DFT results

Sr2TiPbO6 in P4/mmm by DFT (PBEsol) => cell volume per atom 13.4 Å3/atom
monoclinic GeO$_{12}$Si$_{2}$Sn$_{3}$ in P2, at 5 GPa by r2SCAN meta-GGA => cell volume per atom 12.5 Å3/atom
rhombohedral FeSbSe$_{3}$ in R3, -0.8% [11$\bar{2}$0] uniaxial strain by DFT (PBEsol) => cell volume per atom 22.0 Å3/atom
trigonal Cu$_{3}$MoTi$_{2}$ in P3m1, at 15 GPa by DFT (PBEsol) => cell volume per atom 12.7 Å3/atom